Simulation summary

Calculations on the F(i)-Ca(Hf) associate in baddeleyite-type HfO2 (overall spin moment 0 μB when the defect charge is -1, 1 μB when it is -2) with HISS (remark: the same atoms are lower as another defect; a lower electronic state was found; it has rearranged away from the named sites; one charge is never the lowest (negative U); such values missed their lab check) yield a reorganisation energy λ for q = -1, starting at the q = -2 equilibrium geometry of 3.36 eV, a Huang–Rhys S of the final charge state -1 after a vertical transition at the geometry of charge state -2 of 56, an effective vibrational energy ħΩ of the charge -1 state along the -1/-2 configuration coordinate of 59 meV and an effective vibrational energy ħΩ of the charge -2 state along the -1/-2 configuration coordinate of 34 meV.